DFT results

* Y3LuO6 [R3]: PBE mean electron effective mass 0.47 electron masses
* Ge2Si [I-4m2], +2% biaxial strain in the (110) plane, other dimensions held: PBEsol (remark: doubtful) mean electron effective mass 0.12 electron masses
* PbCdS2 [P3m1, #156]: PBEsol mean electron effective mass 0.39 electron masses
* ordered PbTi0.5Hf0.5O3 [P4/mmm, #123]: AM05 (remark: doubtful) mean electron effective mass 0.71 electron masses
* SiMoN2F4 [Amm2], on the lattice of GeMoN2F4: PBE+D3(BJ) (remark: doubtful) mean electron effective mass 2.75 electron masses
* β-manganese pyrovanadate, +1.5% uniaxial deformation along [100]: r2SCAN mean electron effective mass 1.46 electron masses
* ordered Al1.5Ga0.5O3 [R-3, #148], (0001) in-plane biaxial strain of -1%: PBEsol mean electron effective mass 0.39 electron masses
* BaPbZr2O6 [P4/mmm, #123], (001) in-plane biaxial strain of -1%: PBE mean electron effective mass 0.89 electron masses